Computed values

According to rev-vdW-DF2, orthorhombic GeS (space group Pnma, orthorhombic) (sheared by +5.4% between the [010] and [001] axes) (remark: doubtful) has an effective mass of electrons of 0.26 m0.